First-principles data

ωB97X-D3(BJ) predicts that gaseous Ti(allyl)Cl3⁺ (doublet, rearranged, cation of: (allyl)trichlorotitanium) has a closest Ti-C distance of 2.431 Å and a closest Ti-Cl distance of 2.162 Å.

ωB97X-D3(BJ) gives gaseous TiCpBr3 (name: tribromo(cyclopentadienyl)titanium) a shortest Ti–C bond length (central atom to ligand) of 2.314 Å, a largest Ti–C separation between centre and ligand of 2.332 Å, a center-to-ligand Ti-Br separation of 2.356 Å, a θ<sub>min</sub>(Br–Ti–Br) of 103 °, a widest Br–Ti–Br angle of 104 ° and a smallest Br–Ti–Cp bond angle of 115 °.

ωB97X-D3(BJ) gives gaseous Ti(vinyl)4⁺ (doublet, rearranged, cation of: tetravinyltitanium) a closest Ti-C distance of 1.983 Å.

ωB97X-D3(BJ) predicts that gaseous TiCpH2⁻ (triplet, anion of: (cyclopentadienyl)dihydridotitanium) has a shortest Ti–C bond length (central atom to ligand) of 2.378 Å, a largest Ti–C separation between centre and ligand of 2.441 Å, a center-to-ligand Ti-H separation of 1.880 Å, a narrowest Cp-Ti-H angle of 124 °, a largest Cp(centroid)–Ti–H angle of 126 ° and a θ(H–Ti–H) of 110 °.

PBE0-D3(BJ) predicts that gaseous Ti(vinyl)4 has a r<sub>min</sub>(Ti–C), centre to ligand of 2.045 Å, a d<sub>max</sub>(Ti-C), center to ligand of 2.070 Å, an IAO atomic charge at the Ti centre of 1.32 e and an atoms-in-molecules (AIM) charge of the central Ti atom of 1.97 e.

ωB97X-D3(BJ) gives gaseous TiCp(NH2)⁻ (doublet, anion of: amido(cyclopentadienyl)titanium) (remark: a ground state's spin is unsure; more diffuse functions might bind the anion more; the ion is at best metastable) a shortest Ti–C bond length (central atom to ligand) of 2.344 Å, a largest Ti–C separation between centre and ligand of 2.477 Å, a distance between the titanium and nitrogen atoms of 1.971 Å and a Cp–Ti–N bond angle of 144 °.

ωB97X-D3(BJ) gives gaseous Ti(MeCp)Br3⁻ (doublet, anion of: tribromo(methylcyclopentadienyl)titanium) a shortest Ti–C bond length (central atom to ligand) of 2.316 Å, a largest Ti–C separation between centre and ligand of 2.384 Å, a shortest Ti–Br bond length (central atom to ligand) of 2.478 Å, a largest Ti–Br separation between centre and ligand of 2.509 Å, a θ<sub>min</sub>(Br–Ti–Br) of 98 ° and a widest Br–Ti–Br angle of 106 °.

ωB97X-D3(BJ) gives gaseous TiCp2Cl⁻ (triplet, anion of: chlorobis(cyclopentadienyl)titanium) a shortest Ti–C bond length (central atom to ligand) of 2.364 Å, a largest Ti–C separation between centre and ligand of 2.428 Å, a distance between the titanium and chlorine atoms of 2.504 Å, a Cl–Ti–Cp(centroid) angle of 109 ° and a Cnt–Ti–Cnt angle (Cnt = cyclopentadienyl centroid) of 142 °.

ωB97X-D3(BJ) predicts that gaseous TiCp2Me2⁺ (doublet, cation of: bis(cyclopentadienyl)dimethyltitanium) has a shortest Ti–C bond length (central atom to ligand) of 2.121 Å, a largest Ti–C separation between centre and ligand of 2.624 Å, a θ(C–Ti–C) of 79 °, a smallest C–Ti–Cp bond angle of 105 °, a largest C–Ti–Cg angle (Cg = Cp ring centroid) of 108 ° and a Cnt–Ti–Cnt angle (Cnt = cyclopentadienyl centroid) of 136 °.

ωB97X-D3(BJ) predicts that gaseous Ti(MeCp)F3⁻ (doublet, anion of: trifluoro(methylcyclopentadienyl)titanium) has a shortest Ti–C bond length (central atom to ligand) of 2.377 Å, a largest Ti–C separation between centre and ligand of 2.534 Å, a shortest Ti–F bond length (central atom to ligand) of 1.864 Å, a largest Ti–F separation between centre and ligand of 1.895 Å, a θ<sub>min</sub>(F–Ti–F) of 97 ° and a widest F–Ti–F angle of 116 °.

ωB97X-D3(BJ) predicts that gaseous TiCpF⁺ (doublet, cation of: (cyclopentadienyl)fluorotitanium) has a shortest Ti–C bond length (central atom to ligand) of 2.264 Å, a largest Ti–C separation between centre and ligand of 2.325 Å, a distance between the titanium and fluorine atoms of 1.756 Å and a Cp–Ti–F bond angle of 178 °.

ωB97X-D3(BJ) gives gaseous Ti(C5Me5)(OMe)3⁻ (doublet, anion of: trimethoxo(pentamethylcyclopentadienyl)titanium) a shortest Ti–C bond length (central atom to ligand) of 2.359 Å, a largest Ti–C separation between centre and ligand of 2.483 Å, a shortest Ti–O bond length (central atom to ligand) of 1.929 Å, a largest Ti–O separation between centre and ligand of 1.946 Å, a smallest C5Me5-Ti-O angle of 114 degrees and a largest C5Me5-Ti-O angle of 123 degrees.

ωB97X-D3(BJ) gives gaseous TiCpMe2⁺ (singlet, cation of: (cyclopentadienyl)dimethyltitanium) a shortest Ti–C bond length (central atom to ligand) of 2.011 Å, a largest Ti–C separation between centre and ligand of 2.319 Å, a θ(C–Ti–C) of 106 ° and a C–Ti–Cp(centroid) angle of 115 °.

PBE0-D3(BJ) gives gaseous Ti(C5Me5)Et3 a r<sub>min</sub>(Ti–C), centre to ligand of 2.095 Å, a d<sub>max</sub>(Ti-C), center to ligand of 2.383 Å, an IAO atomic charge at the Ti centre of 1.34 e and an atoms-in-molecules (AIM) charge of the central Ti atom of 1.88 e.

ωB97X-D3(BJ) gives gaseous TiCpMe2 (name: (cyclopentadienyl)dimethyltitanium) a shortest Ti–C bond length (central atom to ligand) of 2.106 Å, a largest Ti–C separation between centre and ligand of 2.380 Å, a θ(C–Ti–C) of 115 ° and a C–Ti–Cp(centroid) angle of 122 °.

ωB97X-D3(BJ) predicts that gaseous TiCp(OH)3 (name: (cyclopentadienyl)trihydroxotitanium) has a shortest Ti–C bond length (central atom to ligand) of 2.363 Å, a largest Ti–C separation between centre and ligand of 2.372 Å, a shortest Ti–O bond length (central atom to ligand) of 1.813 Å, a largest Ti–O separation between centre and ligand of 1.843 Å, a narrowest Cp-Ti-O angle of 111 ° and a largest Cp(centroid)–Ti–O angle of 117 °.